Simulation summary

HSE06 on r2SCAN geometries gives a Zn atom (bonded to 4 O; 2.58 Å from the defect) at interstitial H (charge +1; as a hydroxyl; nearest metals Zn at 2.4 Å, Zn at 2.4 Å, Zn at 2.5 Å, Zn at 2.6 Å and Zn at 2.7 Å) in amorphous indium-zinc oxide (1:5 In:Zn) (remark: such values missed their lab check; a learned potential made the glass; includes a lasting rearrangement of the glass) a quadrupole coupling C_Q of ⁶⁷Zn of 19.5 MHz. DFT (r2SCAN) gives a Zn atom (bonded to 4 O at 1.90 to 2.05 Å) in amorphous multicomponent oxide with In, Ga and Zn cations in a mole ratio of 2:1:3 (defect-free, melt-quenched sample 7) (remark: such values missed their lab check; a learned potential made the glass) a quadrupole coupling C_Q of ⁶⁷Zn of -18.7 MHz and a field-gradient asymmetry η of 0.55. HSE06 on r2SCAN geometries gives a Zn atom (bonded to 4 O; 3.84 Å from the defect) at an O vacancy (charge 0; the missing O was bonded to 3 In and 1 Zn; nearest metals In at 2.1 Å, Zn at 2.1 Å, In at 2.1 Å, In at 2.4 Å and In at 3.8 Å) in amorphous indium-zinc oxide (5:1 In:Zn) (remark: such values missed their lab check; a learned potential made the glass; it may ionize in a larger cell) a quadrupole coupling C_Q of ⁶⁷Zn of -22.9 MHz. HSE06 on r2SCAN geometries gives a Zn atom (bonded to 4 O; 2.55 Å from the defect) at interstitial H (charge +1; as a hydroxyl; nearest metals Zn at 2.5 Å, Zn at 2.5 Å, Zn at 2.6 Å, Zn at 2.8 Å and Zn at 2.9 Å) in amorphous Ga-Zn oxide (Ga:Zn = 1:5) (remark: such values missed their lab check; a learned potential made the glass; includes a lasting rearrangement of the glass) a quadrupole coupling C_Q of ⁶⁷Zn of 26.9 MHz. LAK on r2SCAN geometries predicts that a Zn atom (bonded to 5 O; 3.64 Å from the defect) at an O vacancy (charge 0; the missing O was bonded to 3 In; nearest metals In at 1.8 Å, In at 2.0 Å, In at 2.5 Å, Zn at 3.4 Å and Ga at 3.5 Å) in amorphous multicomponent oxide with In, Ga and Zn cations in a mole ratio of 2:3:1 (remark: such values missed their lab check; a learned potential made the glass) has a quadrupole coupling C_Q of ⁶⁷Zn of 9.2 MHz. DFT (r2SCAN) gives a Zn atom (bonded to 4 O; 2.81 Å from the defect) at an O vacancy holding one H (charge +1; as H on metal; the missing O was bonded to 1 In and 2 Zn; nearest metals Zn at 1.7 Å, Zn at 1.7 Å, Zn at 2.8 Å, In at 3.0 Å and In at 3.3 Å) in amorphous multicomponent oxide with In, Ga and Zn cations in a mole ratio of 1:1:4 (remark: such values missed their lab check; a learned potential made the glass; includes a lasting rearrangement of the glass) a quadrupole coupling C_Q of ⁶⁷Zn of -17.4 MHz and a field-gradient asymmetry η of 0.62. DFT (r2SCAN) gives a Zn atom (bonded to 4 O; 3.29 Å from the defect) at an O vacancy holding one H (charge +1; as H on metal; the missing O was bonded to 2 Ga and 1 Zn; nearest metals Zn at 1.9 Å, Ga at 2.0 Å, Ga at 2.4 Å, Zn at 3.2 Å and Ga at 3.3 Å) in amorphous Ga-Zn oxide (Ga:Zn = 1:2) (remark: such values missed their lab check; a learned potential made the glass) a quadrupole coupling C_Q of ⁶⁷Zn of 20.9 MHz and a field-gradient asymmetry η of 0.43. LAK on r2SCAN geometries gives a Zn atom (bonded to 5 O; 3.18 Å from the defect) at an O vacancy (charge +2; the missing O was bonded to 2 In and 2 Zn; nearest metals Zn at 2.3 Å, Zn at 2.3 Å, In at 2.7 Å, In at 3.0 Å and Zn at 3.0 Å) in amorphous In-Zn oxide (In:Zn = 1:2) (remark: such values missed their lab check; a learned potential made the glass) a quadrupole coupling C_Q of ⁶⁷Zn of 19.1 MHz. LAK on r2SCAN geometries predicts that a Zn atom (bonded to 4 O; 3.03 Å from the defect) (the lower in coupling of 2 such) at an O vacancy (charge 0; the missing O was bonded to 4 Zn; nearest metals Zn at 1.2 Å, Zn at 1.5 Å, Zn at 2.6 Å, Zn at 3.0 Å and Zn at 3.0 Å) in amorphous indium-zinc oxide (1:3 In:Zn) (remark: such values missed their lab check; a learned potential made the glass; it may ionize in a larger cell; includes a lasting rearrangement of the glass) has a quadrupole coupling C_Q of ⁶⁷Zn of -18.9 MHz. LAK on r2SCAN geometries predicts that a Zn atom (bonded to 4 O; 3.64 Å from the defect) at an O vacancy holding one H (charge -1; as H on metal; the missing O was bonded to 3 In; nearest metals In at 1.8 Å, In at 2.0 Å, In at 3.0 Å, In at 3.5 Å and Zn at 3.5 Å) in amorphous In-Zn oxide (In:Zn = 2:1) (remark: such values missed their lab check; a learned potential made the glass; it may ionize in a larger cell; metals trap two of the electrons, and in HSE06 such forms are almost never as stable as charge +1; includes a lasting rearrangement of the glass) has a quadrupole coupling C_Q of ⁶⁷Zn of 20.8 MHz. LAK on r2SCAN geometries predicts that a Zn atom (bonded to 5 O; 2.79 Å from the defect) at an O vacancy (charge +2; the missing O was bonded to 1 In, 1 Ga and 2 Zn; nearest metals Ga at 2.1 Å, Zn at 2.4 Å, In at 2.6 Å, Zn at 2.8 Å and In at 3.1 Å) in amorphous In-Ga-Zn oxide (In:Ga:Zn = 2:1:2) (remark: such values missed their lab check; a learned potential made the glass; includes a lasting rearrangement of the glass) has a quadrupole coupling C_Q of ⁶⁷Zn of 26.4 MHz. DFT (r2SCAN) predicts that a Zn atom (bonded to 5 O; to 4 O without the defect; 3.54 Å from the defect) at interstitial H (charge -1; as H on metal; nearest metals Ga at 1.6 Å, Zn at 2.1 Å, Ga at 2.9 Å, Zn at 3.0 Å and Zn at 3.3 Å) in amorphous Ga-Zn oxide (Ga:Zn = 1:1) (remark: such values missed their lab check; a learned potential made the glass; usually not the lowest form at this charge) has a quadrupole coupling C_Q of ⁶⁷Zn of 14.9 MHz and a field-gradient asymmetry η of 0.61.